Calculated properties

At the r2SCAN+rVV10 level, the (0 1 0) surface of orthorhombic Ga<sub>2</sub>SbAs (Pna2<sub>1</sub>) shows a surface formation energy of 0.67 J/m2. According to DFT-r2SCAN, trigonal Fe<sub>5</sub>Sn (P-3m1) has a density of 8.38 g/cm^3, a signed distance to the hull of all other phases (positive above) of 52 meV per atom, a cohesive energy E<sub>c</sub> of 4.37 eV atom⁻¹ and an electronic density of states at the Fermi level N(E<sub>F</sub>) of 0.56 per eV per atom. According to Boltzmann equation in PET-OMat, on a structure that the potential relaxed and DFT didn't, monoclinic Ca<sub>3</sub>Fe<sub>2</sub>N<sub>4</sub> (C2/c) (temperature: 300) has a directionally averaged lattice contribution to the thermal conductivity at 300 K (MLFF + BTE) of 4.83 W/(m K), a lattice thermal conductivity (LTC) along the highest-LTC direction, MLFF-based BTE, 300 K of 5.25 W/(m K), a lattice thermal conductivity along the least conductive direction at 300 K (BTE, machine-learned potential) of 4.30 W/(m K), a κ<sub>L</sub> anisotropy (max/min) at 300 K from the phonon BTE with an ML potential of 1.22, a mean phonon thermal conductivity κ<sub>ph</sub> at 300 K for isotopically pure material (Boltzmann transport, machine-learned force field) of 4.85 W/(m K) and a MLIP-BTE average phonon linewidth normalized by frequency at 300 K of 2.40 %. According to DFT-r2SCAN, the (1 1 1) surface of cubic Tl<sub>4</sub>Al<sub>3</sub>Ge<sub>3</sub>O<sub>12</sub>F (P-43n) (remark: may be polar) has a surface formation energy of 1.18 J/m2. According to G0W0 with spin-orbit coupling, Ba3BO4F (I4/mcm) has a calculated band gap E<sub>g</sub> of 5.70 eV. According to DFT-HSE06, rhombohedral La<sub>2</sub>MgGeO<sub>6</sub> (R-3) has a calculated E<sub>g</sub>^dir of 6.23 eV, a calculated E<sub>g</sub> (with SOC) of 6.10 eV, a density of 6.69 g/cm^3 and a signed distance to the hull of all other phases (positive above) of 3 meV per atom. According to Boltzmann equation in r2SCAN, monoclinic La<sub>3</sub>SbO<sub>3</sub> (C2/c) (temperature: 300) (remark: without scattering by electrons) has a directionally averaged lattice thermal conductivity κ<sub>L</sub> at 300 K from the r2SCAN phonon BTE of 3.27 W/(m K), a smallest principal value of the lattice thermal conductivity tensor at 300 K from the Boltzmann transport equation with r²SCAN of 1.57 W/(m K) and an anisotropy factor κ<sub>lat</sub>(max)/κ<sub>lat</sub>(min) at T = 300 K from the BTE with the r2SCAN meta-GGA of 2.65. At the DFT-HSE06 level, monoclinic Ca<sub>2</sub>ScIn<sub>2</sub>GaO<sub>8</sub> (C2/m) shows a calculated E<sub>g</sub>^dir of 3.94 eV, a density of 4.91 g/cm^3 and a signed distance to the hull of all other phases (positive above) of 57 meV per atom. According to DFT-r2SCAN, cubic Ca<sub>2</sub>Y<sub>6</sub>BiSe<sub>7</sub> (Fm-3m) has a bulk modulus K of 71 GPa. At the DFT-r2SCAN level, orthorhombic TiMoB<sub>4</sub> (Immm) shows a V/N of 8.6 Å3/atom. At the DFT-PBEsol level, monoclinic BaZnP<sub>2</sub>Se<sub>6</sub> (P2<sub>1</sub>) shows an enthalpy of formation of -0.61 eV atom⁻¹. According to r2SCAN+rVV10, rhombohedral LiBi<sub>3</sub>Te<sub>2</sub> (R-3m) has a photon-energy span of the hyperbolic band of 0.00 eV, a CIELAB chroma of 4, a L* of 81, an a* (redness/greenness) of -1, a CIE b* of -4 and a fraction of incident solar radiation absorbed by a flat surface of 45 %. At the DFT-r2SCAN level, triclinic Cs<sub>3</sub>Al<sub>3</sub>OSe<sub>4</sub>S (P-1) shows an aa component of the lattice thermal conductivity tensor at 300 K (BTE with r2SCAN force constants) of 0.23 W/(m K), a phonon thermal conductivity along b at 300 K from r²SCAN Boltzmann transport calculations of 0.37 W/(m K), a lattice contribution to the c-axis thermal conductivity at 300 K from Boltzmann transport theory at the r2SCAN level of 1.25 W/(m K), a phonon MFP at 50% of cumulative κ<sub>L</sub> at 300 K from the Boltzmann transport equation with r2SCAN of 3.6 nm, an isotopically pure average lattice thermal conductivity at 300 K (r2SCAN, BTE) of 0.56 W/(m K) and a 4-phonon to total scattering rate ratio for heat-carrying modes (phonon BTE, r2SCAN, 300 K) of 18.0 %. According to rev-vdW-DF2, tetragonal LaBr<sub>2</sub> (I4/mmm) has a total magnetic moment per atom of 0.00 Bohr magnetons per atom. At the DFT-r2SCAN level, monoclinic Hg<sub>2</sub>Si<sub>3</sub>O<sub>8</sub> (P2<sub>1</sub>/c) shows a total magnetic moment per atom of 0.00 Bohr magnetons per atom. At the DFT-HSE06 level, Gd3Ga5O12 (Ia-3d) shows a calculated band gap E<sub>g</sub> of 5.17 eV. When it is measured, the band gap is 5.7 eV (garnet, 298 K). At the DFT-r2SCAN level, orthorhombic KGeH<sub>3</sub> (Pnma) shows a density of 2.30 g/cm^3, a signed distance to the hull of all other phases (positive above) of -30 meV per atom and a cohesive energy E<sub>c</sub> of 2.53 eV atom⁻¹. At the DFT (LDA) level, the (0001) surface of RbAuZn (P-3m1) shows a workfunction of 1.70 eV. According to r2SCAN+rVV10 with independent particles and HSE06's gap, monoclinic Li<sub>2</sub>ScZrSb<sub>8</sub>O<sub>15</sub>N (C2) (gap: HSE06, wavelength: 589, thickness: 500) has a variation of the optical absorption onset with polarisation of 0.40 eV, an absorption coefficient at 589 nm of 0.00 per μm, a theoretical maximum solar cell efficiency for a film 500 nm thick of 2.1 %, an electronic contribution to the relative permittivity at the independent-particle level of 4.55 and a V-number of 17.4. According to at 0 K, the Pockels tensor, monoclinic YCu<sub>3</sub>Sc<sub>2</sub>S<sub>6</sub> (P2/m) has a largest clamped electro-optic coefficient of 0.00 pm/V, a highest ratio of constant-strain n³r to relative permittivity along the field of 0.00 pm/V and a maximum clamped electro-optic figure of merit n³r of 0.0 pm/V. According to DFT-r2SCAN, karelianite (V<sub>2</sub>O<sub>3</sub>) (remark: the magnetic order is undecided) has a largest site-resolved magnetic moment of 1.37 Bohr magnetons, a net magnetization of 0.00 T and a Fermi-level spin polarization magnitude of 0.00 %. In the lab, it shows an ordered moment of 1.2 μB (for V). According to DFT-r2SCAN, monoclinic Li<sub>5</sub>Al<sub>10</sub>Nb<sub>3</sub>V<sub>2</sub>N<sub>20</sub> (P2<sub>1</sub>/m) has a total magnetic moment per atom of 0.00 Bohr magnetons per atom. At the Meep, on r2SCAN with the gap of HSE06 level, monoclinic Zr<sub>3</sub>Nb<sub>3</sub>O<sub>3</sub>N<sub>7</sub> (Cm) (gap: HSE06, wavelength: 248, period: 100, width: 30, height: 150) shows an extinction ratio of the wire-grid polariser at a wavelength of 248 nm of 42.5 dB and a wire grid polarizer transmission (248 nm) of 43 %. According to DFT-r2SCAN, Pa5Ni4In (P4/m) has an enthalpy of formation of -0.32 eV atom⁻¹.